Q: What does MACE-MPA-0 (machine-learned potential) give for a substitutional Sb impurity at the In site (Sb_{In}) (11-fold site) in Pd2In3 (space group P-3m1) (substitution level 1/18)?
A: The substitutional energy is 0.31 eV.